Simulation summary

Al2TeO6 (Cmmm) / PBE / atomic volume: 10.1 Å^3/atom
ScBN2 (P4/mmm) / LDA / bulk modulus K: 229 GPa
rhombohedral CdSnF₆ (R3̄) / PBE / ε(0): 5.8
rhombohedral GaScO₃ (R3̄), -1.5% uniaxial strain parallel to [112̄0] / PET-OMat-S (machine-learned potential) / elastic strain energy: 1.601 meV per atom / uniaxial stress σ (positive in tension): -3.052 GPa